Calculated properties

Task: estimate the PBEsol result for Pt5ZnSe (P4/mmm).
Answer: calculated bandgap energy 0.0 eV

Task: estimate the MS0 result for Sn2Ge3C (P3m1, trigonal) (-1.2% biaxial strain in the (10-10) plane).
Answer: calculated bandgap energy 0.0 eV

Task: estimate the DSH result for BaMg2O3 (Immm) (at 4 GPa).
Answer: calculated bandgap energy 6.2 eV

Task: estimate the r2SCAN result for NaFeS3 (R-3, rhombohedral) (+2% biaxial strain in the (0001) plane, other dimensions held).
Answer: calculated bandgap energy 0.0 eV